{"formula": "Ba₂ZnS₃", "sg": "Pnma, no. 62", "case": "hole carriers", "xc": "r2SCAN + spin-orbit coupling", "Seebeck coefficient S at T = 300 K and doping concentration 1e+21 cm⁻³ [μV/K]": 50}
{"formula": "GeSiS3", "sg": "P21/c", "case": "electrons", "xc": "HSE06 + spin-orbit coupling", "Seebeck coefficient S at T = 300 K and doping concentration 1e+21 cm⁻³ [μV/K]": -19}
{"formula": "octalithium silicate (Li₈SiO₆)", "sg": "P6₃cm, no. 185", "case": "CB electrons", "xc": "r2SCAN + spin-orbit coupling", "Seebeck coefficient S at T = 300 K and doping concentration 1e+21 cm⁻³ [μV/K]": -21}
{"formula": "β-Sn2P2O7", "sg": "P-1", "case": "electrons", "xc": "r2SCAN + spin-orbit coupling", "Seebeck coefficient S at T = 300 K and doping concentration 1e+21 cm⁻³ [μV/K]": 5}